gas-phase dissociative electron attachment e⁻ + Ru(allyl)(CO) → Ru(CO)⁻ + allyl by B2GP-PLYP-D3(BJ)//ωB97X-D3(BJ) (remark: not checked against measurements; spin-contaminated) → 0 K thermochemical limit for the reaction 1.94 eV
gas-phase dissociative ionization e⁻ + Zn(tBu)2 → Zn(tBu)⁺ + tBu + 2 e⁻ by PBE0-D3(BJ)//ωB97X-D3(BJ) (remark: not checked against measurements) → 0 K thermochemical limit for the reaction 8.75 eV
HfI4 adsorbate on a hydroxylated TiO2(001) anatase surface with a terminal OH coverage of 4.7 per nm², molecular adsorbate, areal density 0.78 nm⁻² by ωB97M-V//r²SCAN+rVV10 (remark: not checked against measurements; the real surface's reconstruction is left out) → adsorption energy E_ads (negative = exothermic) -1.82 eV
InGaZnO4 quenched into the amorphous state at 270 K ps⁻¹, O atom (bonded to 3 In at 2.00 to 2.10 Å), pristine, quenched model 3 by LAK on r²SCAN geometries (remark: such values missed their lab check; a learned potential made the glass) → ¹⁷O quadrupole coupling constant (C_Q) 5.69 MHz
TiSi2 [Cmcm], Co_Si, 4c Si position, closest atom Si at 2.51 Å by DFT (PBEsol) (remark: not checked against measurements) → E_f − E_f,min for Co sites, Ti-rich limit bounded by zero native defect formation energy 0.00 eV, E_f − E_f,min for Co sites, Si-rich limit bounded by zero native defect formation energy 0.85 eV, formation energy relative to the most stable Co site, at the midpoint of the chemical potential range 0.00 eV
wurtzite-phase ZnO(0001) ALD starting surface with 5.6 bridging hydroxyls (OH) per nm², reaction O-InMe2* + H2O → O-InMe(OH)* + CH4 (co-reactant's ligand exchange; following O-H* + InMe3 → O-InMe2* + CH4; the grafted In is bonded to one O and one OH of the surface), 1.08 nm² surface cell by r²SCAN+rVV10 (remark: this method missed its lab check on barriers; the polar slab has an unscreened field) → forward reaction barrier from the adsorbed state 1.06 eV, E_TS relative to separated reactants -0.15 eV, backward barrier from the adsorbed products 1.44 eV
isolated Ta adatom on Cu(100) by transition-state theory on r²SCAN+rVV10 (remark: this method missed its lab check on barriers; functionals disagree on its spin; the prefactor is assumed, and may be tenfold off) → adatom-surface atom exchange rate per path at 25 °C 80 s⁻¹, adatom-surface atom exchange rate per path at 100 °C 10000 s⁻¹, adatom-surface atom exchange rate per path at 250 °C 2.6e+06 s⁻¹, adatom-surface atom exchange rate per path at 400 °C 5.5e+07 s⁻¹
a free-standing (110) film of 8 cation layers cut from tetragonal (P42/nmc) Hf0.5Zr0.5O2, indexed on a 3.6 × 3.6 × 5.2 Å cell, Hf and Zr in alternate planes, bare by r²SCAN+rVV10 (remark: the same calculation in HSE06 missed its lab check; it may have no barrier to the lower form; only metastable; the k-mesh can miss a band edge) → ionization energy (IE) from the bulk VBM to the mean vacuum level of the two faces 7.99 eV
In-Zn-O in the amorphous phase (In:Zn at. ratio 1:2), O vacancy (charge +1; the missing O was bonded to 4 In; nearest metals In at 1.9 Å, In at 2.1 Å, In at 2.5 Å, Zn at 2.9 Å and In at 2.9 Å) by LAK on r²SCAN geometries (remark: not checked against measurements; a learned potential made the glass; it may ionize in a larger cell; this form is never the stable one in HSE06) → standard deviation of the complete electron paramagnetic resonance line shape from hyperfine coupling to indium, gallium and hydrogen nuclei 215.0 mT, square root of the second central moment of the full EPR spectrum due to In, Ga and H hyperfine interactions without the nucleus contributing most 90.2 mT, spin PR (fraction of the ~160-atom supercell) 0.072
gas-phase reaction TiCpMe3 → TiCpMe2 + Me by a collision-limit estimate on PBE0-D3(BJ) (remark: not checked against measurements) → common logarithm of an upper bound on the high-pressure-limit rate constant in s⁻¹ at 200 °C -6.7, common logarithm of an upper bound on the high-pressure-limit rate constant in s⁻¹ at 300 °C -2.5, common logarithm of an upper bound on the high-pressure-limit rate constant in s⁻¹ at 400 °C 0.5
adsorbed SiClI3 on the Ni-terminated (100) surface of δ-Ni2Si (axis convention b < a < c) by rev-vdW-DF2 (remark: this method missed its lab check; some starts fell apart, so it may be short-lived) → E_ads (negative if bound) -1.89 eV, formation energy ΔE_f with respect to gaseous HCl, SiH4, HI and H2 -4.65 eV
the aqueous reaction H3PO4 + H8O13Si8 (SMILES O[Si]12O[SiH]3O[SiH]4O[SiH]5O[SiH](O3)O[SiH](O[SiH](O5)O[SiH](O4)O1)O2) → H11O17PSi8 (SMILES O=P(O)(O)O[Si]1(O)O[SiH]2O[SiH]3O[SiH](O)O[SiH]4O[SiH](O3)O[SiH](O2)O[SiH](O4)O1), undissociated molecules at 1 mol/L in pure water, no explicit solvent by LC-ωPBE-D3(BJ)/SMD//B3LYP-D4 (remark: checked against only a few measurements) → Gibbs free energy of reaction at 25 °C 24.0 kJ mol⁻¹
reaction Mo(C6H6)(CO)3(g) + 3/4 CH3CH2OH(g) → Mo(s) + 5/4 C6H6(g) + 3/4 CH3CHO(g) + 3/2 CO2(g) by r²SCAN+rVV10//rev-vdW-DF2 (remark: this method missed its lab check, putting depositions too far uphill) → ΔE_rxn (electronic) -0.67 eV, reaction Gibbs energy at 200 °C with all gaseous species at partial pressures of 1 bar -1.74 eV, reaction Gibbs energy at 300 °C with all gaseous species at partial pressures of 1 bar -1.95 eV, reaction Gibbs energy at 400 °C with all gaseous species at partial pressures of 1 bar -2.16 eV
SiF3(OAc) → SiF2(OAc) + F (gas phase) by B2GP-PLYP-D3(BJ)//ωB97X-D3(BJ) (remark: not checked against measurements) → bond dissociation energy at 0 K 6.93 eV
Ru [P6_3/mmc], randomly distributed C interstitials, 12.0 defects per 100 lattice sites by DFT (PBEsol) → root-mean-square displacement of atoms from their ideal lattice positions 0.12 Å, largest principal strain against the perfect crystal at equal volume (in any cell, uncertain by up to 2 points) 1.2 %, average CN (interstitial–Ru) 6
alpha-SnO, Fe_Sn by r²SCAN+rVV10 → Q_Bader(Fe), q = 0 1.32 e
e + SiHFCl2 → F + SiHCl2+ + 2e (dissociative ionization, gas phase) by r²SCAN-D4//ωB97X-D3(BJ) (remark: not checked against measurements) → 0 K thermochemical limit for the reaction 14.40 eV
gas-phase reaction InF3(py) → InF3 + pyridine, py: pyridine by a collision-limit estimate on CCSD(T)//PBE0-D3(BJ) (remark: not checked against measurements) → common logarithm of an upper bound on the high-pressure-limit rate constant in s⁻¹ at 200 °C -0.2, common logarithm of an upper bound on the high-pressure-limit rate constant in s⁻¹ at 300 °C 2.8, common logarithm of an upper bound on the high-pressure-limit rate constant in s⁻¹ at 400 °C 4.9
supported Pd_6 cluster on bare WC(0001), W-terminated, unreacted with the surface by RPBE (remark: the same calculation in r2SCAN+rVV10 missed its lab check; a larger cell may hold a lower, longer shape) → energy of the heaped or upright form less the flat-lying form 1.64 eV
the aqueous conversion of [VO2F2]⁻ (tetrahedral, singlet) to [VO2F2(H2O)]⁻ (trigonal bipyramidal, singlet), balanced by liquid water by LC-ωPBE-D3(BJ)/SMD//B3LYP-D4 with no outer waters (remark: not checked against measurements) → standard Gibbs free energy change at 25 °C 32.2 kJ mol⁻¹
In-Ga-O in the amorphous phase (In:Ga at. ratio 3:1), Ga atom (bonded to 4 O; 3.19 Å from the defect) at interstitial H (charge -1; as a hydroxyl; nearest metals In at 2.5 Å, In at 2.5 Å, In at 2.8 Å, In at 3.0 Å and In at 3.1 Å) by r2SCAN meta-GGA (remark: not checked against measurements; a learned potential made the glass; it may ionize in a larger cell; metals trap two of the electrons, and in HSE06 such forms are almost never as stable as charge +1; includes a lasting rearrangement of the glass; without the cell's charged background, about 0.2 eV higher per unit of positive charge; with the core hole its sign may differ) → initial-state chemical shift of the Ga 1s binding energy from its mean in the defect-free film 0.37 eV, defect-induced initial-state shift in the Ga 1s binding energy of the same atom -0.02 eV
single F-for-O substitution in an amorphous oxide with cation composition In:Ga:Zn = 10:1:1, site-averaged, Fermi level at the conduction band minimum (n-type limit), ½F2 and ½O2 references by r2SCAN meta-GGA (remark: a learned potential made the glass; not checked against measurements; the sites that gave a value needn't be typical; some sites trap no further electrons; some of its traps are shallow in r2SCAN, and may ionise in a larger cell) → defect formation energy, q = -1 0.99 eV
amorphous hydrogenated silicon carbonitride (a-SiCN:H) containing 39 at.% hydrogen (Si36N22C28H54 model), reaction Si-H + HF → Si-F + H2 of one molecule with one Si-H bond, at one 1.5 Å Si–H bond selected for a low transition-state energy, attacked Si coordinated by 1 H, 2 N and 1 C, leaving H by 1 Si by r²SCAN+rVV10 (remark: this method missed its lab check on reaction energies; the glass is a bond-switching model) → energy change on reaction (starting from the free gas and the empty glass, by-product lost to the gas phase, negative if energetically favoured) -1.65 eV
bare W(110), reaction HfCp2Me2 → Hf(C5H5)2Me* + Me* (HfCp2Me2 = bis(cyclopentadienyl)dimethylhafnium) at a full inhibitor layer of butylphosphonic acid (bound by BuPO3H2 → PC4H10O3* + ½ H2; 5.4 per nm²), less one molecule per cell,, 1.48 nm² cell, gas at 10 Pa by transition-state theory on rev-vdW-DF2//r²SCAN+rVV10 (remark: not checked against measurements; from a constrained structure, not a true saddle; its electronic state is in doubt; the final products' energy is unknown; the inhibitors move aside, over an unknown barrier; the reference layer relaxed to a lower form; with estimated vibrations) → log10 of the site-normalised net rate (s⁻¹) at 150 °C, parallel reactions not considered -70.4, log10 of the site-normalised net rate (s⁻¹) at 250 °C, parallel reactions not considered -57.7, log10 of the site-normalised net rate (s⁻¹) at 350 °C, parallel reactions not considered -49.1